Calculated properties

Crystal; Symmetry; System; Theory; Remark; Result
Bi2Pt; Pbca; r2SCAN structure, axes a < b < c; PBEsol; without dispersion, so weakly bound layers or chains may lie too far apart; ballistic-limit conductance per cross-sectional area, current crossing the (111) plane 0.201 ×10¹⁵ S/m²
Rh2Y; Fd-3m; r2SCAN structure; r2SCAN + spin-orbit coupling; -; "ballistic-limit conductance per cross-sectional area, current crossing the (001) plane 0.451 ×10¹⁵ S/m²; ballistic-limit conductance per cross-sectional area, current crossing the (110) plane 0.444 ×10¹⁵ S/m²; ballistic-limit conductance per cross-sectional area, current crossing the (111) plane 0.434 ×10¹⁵ S/m²"
rock-salt HgTe; Fm-3m; r2SCAN structure; r²SCAN; "without dispersion, so weakly bound layers or chains may lie too far apart; the lattice has imaginary phonons at 295 K in one or more functionals"; "ballistic-limit conductance per cross-sectional area, current crossing the (001) plane 0.586 ×10¹⁵ S/m²; ballistic-limit conductance per cross-sectional area, current crossing the (110) plane 0.652 ×10¹⁵ S/m²; ballistic-limit conductance per cross-sectional area, current crossing the (111) plane 0.668 ×10¹⁵ S/m²"
WRh3; P63/mmc; -; RPBE; not checked against measurements; "ballistic-limit conductance per cross-sectional area, current crossing the (0001) plane 0.757 ×10¹⁵ S/m²; ballistic-limit conductance per cross-sectional area, current crossing the (10-10) plane 0.626 ×10¹⁵ S/m²; ballistic-limit conductance per cross-sectional area, current crossing the (11-20) plane 0.619 ×10¹⁵ S/m²; ballistic-limit conductance per cross-sectional area, current crossing the (10-11) plane 0.770 ×10¹⁵ S/m²; direction-averaged specific Sharvin conductance 0.718 ×10¹⁵ S/m²"
OsHfSi; P-62m; r2SCAN structure; PBEsol; -; "ballistic-limit conductance per cross-sectional area, current crossing the (0001) plane 0.815 ×10¹⁵ S/m²; ballistic-limit conductance per cross-sectional area, current crossing the (10-10) plane 0.268 ×10¹⁵ S/m²; ballistic-limit conductance per cross-sectional area, current crossing the (11-20) plane 0.265 ×10¹⁵ S/m²; ballistic-limit conductance per cross-sectional area, current crossing the (10-11) plane 0.715 ×10¹⁵ S/m²"
YAuSi; P63/mmc; r2SCAN structure; HSE06; -; "ballistic-limit conductance per cross-sectional area, current crossing the (0001) plane 0.364 ×10¹⁵ S/m²; ballistic-limit conductance per cross-sectional area, current crossing the (10-10) plane 0.319 ×10¹⁵ S/m²; ballistic-limit conductance per cross-sectional area, current crossing the (11-20) plane 0.314 ×10¹⁵ S/m²; ballistic-limit conductance per cross-sectional area, current crossing the (10-11) plane 0.328 ×10¹⁵ S/m²"
TlNa; Cmcm; r2SCAN structure, axes c < b < a; PBEsol; -; "ballistic-limit conductance per cross-sectional area, current crossing the (001) plane 0.504 ×10¹⁵ S/m²; ballistic-limit conductance per cross-sectional area, current crossing the (100) plane 0.268 ×10¹⁵ S/m²; ballistic-limit conductance per cross-sectional area, current crossing the (010) plane 0.528 ×10¹⁵ S/m²; ballistic-limit conductance per cross-sectional area, current crossing the (110) plane 0.463 ×10¹⁵ S/m²; ballistic-limit conductance per cross-sectional area, current crossing the (101) plane 0.485 ×10¹⁵ S/m²; ballistic-limit conductance per cross-sectional area, current crossing the (011) plane 0.496 ×10¹⁵ S/m²"
Rh2LaGe2; I4/mmm; r2SCAN structure; PBEsol; -; "ballistic-limit conductance per cross-sectional area, current crossing the (001) plane 0.588 ×10¹⁵ S/m²; ballistic-limit conductance per cross-sectional area, current crossing the (100) plane 0.368 ×10¹⁵ S/m²; ballistic-limit conductance per cross-sectional area, current crossing the (110) plane 0.363 ×10¹⁵ S/m²; ballistic-limit conductance per cross-sectional area, current crossing the (101) plane 0.421 ×10¹⁵ S/m²; ballistic-limit conductance per cross-sectional area, current crossing the (111) plane 0.399 ×10¹⁵ S/m²"
ScGe; Cmcm; -; PBEsol; not checked against measurements; "ballistic-limit conductance per cross-sectional area, current crossing the (001) plane 0.797 ×10¹⁵ S/m²; ballistic-limit conductance per cross-sectional area, current crossing the (100) plane 0.235 ×10¹⁵ S/m²; ballistic-limit conductance per cross-sectional area, current crossing the (010) plane 0.328 ×10¹⁵ S/m²; ballistic-limit conductance per cross-sectional area, current crossing the (110) plane 0.258 ×10¹⁵ S/m²; ballistic-limit conductance per cross-sectional area, current crossing the (101) plane 0.594 ×10¹⁵ S/m²; ballistic-limit conductance per cross-sectional area, current crossing the (011) plane 0.749 ×10¹⁵ S/m²"
Cr5B3; I4/mcm; r2SCAN structure; LAK; -; "ballistic-limit conductance per cross-sectional area, current crossing the (001) plane 0.959 ×10¹⁵ S/m²; ballistic-limit conductance per cross-sectional area, current crossing the (100) plane 0.880 ×10¹⁵ S/m²; ballistic-limit conductance per cross-sectional area, current crossing the (110) plane 0.882 ×10¹⁵ S/m²; ballistic-limit conductance per cross-sectional area, current crossing the (101) plane 0.919 ×10¹⁵ S/m²; ballistic-limit conductance per cross-sectional area, current crossing the (111) plane 0.910 ×10¹⁵ S/m²"
β-NbPd3; Pmmn; r2SCAN structure, axes c < a < b; HSE06; -; "ballistic-limit conductance per cross-sectional area, current crossing the (001) plane 0.253 ×10¹⁵ S/m²; ballistic-limit conductance per cross-sectional area, current crossing the (100) plane 0.568 ×10¹⁵ S/m²; ballistic-limit conductance per cross-sectional area, current crossing the (010) plane 0.194 ×10¹⁵ S/m²; ballistic-limit conductance per cross-sectional area, current crossing the (110) plane 0.529 ×10¹⁵ S/m²; ballistic-limit conductance per cross-sectional area, current crossing the (101) plane 0.423 ×10¹⁵ S/m²; ballistic-limit conductance per cross-sectional area, current crossing the (011) plane 0.253 ×10¹⁵ S/m²"
epsilon1-Cu3Ge; Pmmn; r2SCAN structure, axes a < c < b; HSE06; -; ballistic-limit conductance per cross-sectional area, current crossing the (111) plane 0.794 ×10¹⁵ S/m²
rock-salt YTe; -; r2SCAN structure; HSE06; "without dispersion, so weakly bound layers or chains may lie too far apart; the lattice has imaginary phonons at 295 K in one or more functionals"; "ballistic-limit conductance per cross-sectional area, current crossing the (001) plane 0.562 ×10¹⁵ S/m²; ballistic-limit conductance per cross-sectional area, current crossing the (110) plane 0.629 ×10¹⁵ S/m²; ballistic-limit conductance per cross-sectional area, current crossing the (111) plane 0.657 ×10¹⁵ S/m²"
Pb3Ca5; P63/mcm; r2SCAN structure; r2SCAN + spin-orbit coupling; -; "ballistic-limit conductance per cross-sectional area, current crossing the (0001) plane 0.205 ×10¹⁵ S/m²; ballistic-limit conductance per cross-sectional area, current crossing the (10-10) plane 0.115 ×10¹⁵ S/m²; ballistic-limit conductance per cross-sectional area, current crossing the (11-20) plane 0.113 ×10¹⁵ S/m²; ballistic-limit conductance per cross-sectional area, current crossing the (10-11) plane 0.178 ×10¹⁵ S/m²"
YPdZn; Pnma; r2SCAN structure, axes b < a < c; r2SCAN + spin-orbit coupling; -; ballistic-limit conductance per cross-sectional area, current crossing the (111) plane 0.553 ×10¹⁵ S/m²
Ni2W3N; P4132; r2SCAN structure; PBEsol; -; "ballistic-limit conductance per cross-sectional area, current crossing the (001) plane 0.216 ×10¹⁵ S/m²; ballistic-limit conductance per cross-sectional area, current crossing the (110) plane 0.203 ×10¹⁵ S/m²; ballistic-limit conductance per cross-sectional area, current crossing the (111) plane 0.207 ×10¹⁵ S/m²"
Al2LaGe2; P-3m1; r2SCAN structure; r²SCAN; -; "ballistic-limit conductance per cross-sectional area, current crossing the (0001) plane 0.177 ×10¹⁵ S/m²; ballistic-limit conductance per cross-sectional area, current crossing the (10-10) plane 0.493 ×10¹⁵ S/m²; ballistic-limit conductance per cross-sectional area, current crossing the (11-20) plane 0.496 ×10¹⁵ S/m²; ballistic-limit conductance per cross-sectional area, current crossing the (10-11) plane 0.443 ×10¹⁵ S/m²"
orthorhombic CuTe; -; r2SCAN structure, axes a < b < c; r2SCAN + spin-orbit coupling; "without dispersion, so weakly bound layers or chains may lie too far apart; the lattice has imaginary phonons at 295 K in one or more functionals"; ballistic-limit conductance per cross-sectional area, current crossing the (111) plane 0.587 ×10¹⁵ S/m²
orthorhombic Cu2GeSe3; Imm2; r2SCAN structure, axes a < c < b; r2SCAN + spin-orbit coupling; it has a gap, or nearly one, in some functional, so may be no metal; "ballistic-limit conductance per cross-sectional area, current crossing the (001) plane 0.0509 ×10¹⁵ S/m²; ballistic-limit conductance per cross-sectional area, current crossing the (100) plane 0.0814 ×10¹⁵ S/m²; ballistic-limit conductance per cross-sectional area, current crossing the (010) plane 0.0314 ×10¹⁵ S/m²; ballistic-limit conductance per cross-sectional area, current crossing the (110) plane 0.0783 ×10¹⁵ S/m²; ballistic-limit conductance per cross-sectional area, current crossing the (101) plane 0.0748 ×10¹⁵ S/m²; ballistic-limit conductance per cross-sectional area, current crossing the (011) plane 0.0486 ×10¹⁵ S/m²"
Re3N; P-6m2; r2SCAN structure; HSE06; -; "ballistic-limit conductance per cross-sectional area, current crossing the (0001) plane 0.978 ×10¹⁵ S/m²; ballistic-limit conductance per cross-sectional area, current crossing the (10-10) plane 0.707 ×10¹⁵ S/m²; ballistic-limit conductance per cross-sectional area, current crossing the (11-20) plane 0.718 ×10¹⁵ S/m²; ballistic-limit conductance per cross-sectional area, current crossing the (10-11) plane 0.795 ×10¹⁵ S/m²"
Mg2Ga5; I4/mmm; r2SCAN structure; PBEsol; -; "ballistic-limit conductance per cross-sectional area, current crossing the (001) plane 0.318 ×10¹⁵ S/m²; ballistic-limit conductance per cross-sectional area, current crossing the (100) plane 0.466 ×10¹⁵ S/m²; ballistic-limit conductance per cross-sectional area, current crossing the (110) plane 0.460 ×10¹⁵ S/m²; ballistic-limit conductance per cross-sectional area, current crossing the (101) plane 0.390 ×10¹⁵ S/m²; ballistic-limit conductance per cross-sectional area, current crossing the (111) plane 0.416 ×10¹⁵ S/m²"
La7Rh3; P63mc; r2SCAN structure; HSE06; -; "ballistic-limit conductance per cross-sectional area, current crossing the (0001) plane 0.281 ×10¹⁵ S/m²; ballistic-limit conductance per cross-sectional area, current crossing the (10-10) plane 0.233 ×10¹⁵ S/m²; ballistic-limit conductance per cross-sectional area, current crossing the (11-20) plane 0.235 ×10¹⁵ S/m²; ballistic-limit conductance per cross-sectional area, current crossing the (10-11) plane 0.274 ×10¹⁵ S/m²"
YNi4B; P6/mmm; r2SCAN structure; PBEsol; -; "ballistic-limit conductance per cross-sectional area, current crossing the (0001) plane 0.630 ×10¹⁵ S/m²; ballistic-limit conductance per cross-sectional area, current crossing the (10-10) plane 0.339 ×10¹⁵ S/m²; ballistic-limit conductance per cross-sectional area, current crossing the (11-20) plane 0.341 ×10¹⁵ S/m²; ballistic-limit conductance per cross-sectional area, current crossing the (10-11) plane 0.482 ×10¹⁵ S/m²"
Y3Ge4; Cmcm; r2SCAN structure, axes a < b < c; r2SCAN + spin-orbit coupling; -; ballistic-limit conductance per cross-sectional area, current crossing the (111) plane 0.279 ×10¹⁵ S/m²
Pt3Y5; P63/mcm; r2SCAN structure; r2SCAN + spin-orbit coupling; -; "ballistic-limit conductance per cross-sectional area, current crossing the (0001) plane 0.421 ×10¹⁵ S/m²; ballistic-limit conductance per cross-sectional area, current crossing the (10-10) plane 0.217 ×10¹⁵ S/m²; ballistic-limit conductance per cross-sectional area, current crossing the (11-20) plane 0.217 ×10¹⁵ S/m²; ballistic-limit conductance per cross-sectional area, current crossing the (10-11) plane 0.354 ×10¹⁵ S/m²"
CdAuLa; P-62m; r2SCAN structure; r²SCAN; -; "ballistic-limit conductance per cross-sectional area, current crossing the (0001) plane 0.558 ×10¹⁵ S/m²; ballistic-limit conductance per cross-sectional area, current crossing the (10-10) plane 0.416 ×10¹⁵ S/m²; ballistic-limit conductance per cross-sectional area, current crossing the (11-20) plane 0.413 ×10¹⁵ S/m²; ballistic-limit conductance per cross-sectional area, current crossing the (10-11) plane 0.541 ×10¹⁵ S/m²"
BaPd2As2; I4/mmm; r2SCAN structure; PBEsol; -; "ballistic-limit conductance per cross-sectional area, current crossing the (001) plane 0.195 ×10¹⁵ S/m²; ballistic-limit conductance per cross-sectional area, current crossing the (100) plane 0.440 ×10¹⁵ S/m²; ballistic-limit conductance per cross-sectional area, current crossing the (110) plane 0.481 ×10¹⁵ S/m²; ballistic-limit conductance per cross-sectional area, current crossing the (101) plane 0.436 ×10¹⁵ S/m²; ballistic-limit conductance per cross-sectional area, current crossing the (111) plane 0.477 ×10¹⁵ S/m²"
CuIrB; Fdd2; r2SCAN structure, axes c < a < b; PBEsol; -; ballistic-limit conductance per cross-sectional area, current crossing the (111) plane 0.215 ×10¹⁵ S/m²
PdTa; P4/nmm; r2SCAN structure; PBEsol; -; "ballistic-limit conductance per cross-sectional area, current crossing the (001) plane 0.476 ×10¹⁵ S/m²; ballistic-limit conductance per cross-sectional area, current crossing the (100) plane 0.739 ×10¹⁵ S/m²; ballistic-limit conductance per cross-sectional area, current crossing the (110) plane 0.688 ×10¹⁵ S/m²; ballistic-limit conductance per cross-sectional area, current crossing the (101) plane 0.683 ×10¹⁵ S/m²; ballistic-limit conductance per cross-sectional area, current crossing the (111) plane 0.672 ×10¹⁵ S/m²"
Zr5RuSb3; P63/mcm; r2SCAN structure; PBEsol; -; "ballistic-limit conductance per cross-sectional area, current crossing the (0001) plane 0.478 ×10¹⁵ S/m²; ballistic-limit conductance per cross-sectional area, current crossing the (10-10) plane 0.313 ×10¹⁵ S/m²; ballistic-limit conductance per cross-sectional area, current crossing the (11-20) plane 0.316 ×10¹⁵ S/m²; ballistic-limit conductance per cross-sectional area, current crossing the (10-11) plane 0.433 ×10¹⁵ S/m²"
OsNbTe4; Pmn21; r2SCAN structure, axes a < b < c; LAK; without dispersion, so weakly bound layers or chains may lie too far apart; ballistic-limit conductance per cross-sectional area, current crossing the (111) plane 0.192 ×10¹⁵ S/m²
AlCu4; P213; r2SCAN structure; LAK; -; "ballistic-limit conductance per cross-sectional area, current crossing the (001) plane 0.403 ×10¹⁵ S/m²; ballistic-limit conductance per cross-sectional area, current crossing the (110) plane 0.399 ×10¹⁵ S/m²; ballistic-limit conductance per cross-sectional area, current crossing the (111) plane 0.410 ×10¹⁵ S/m²"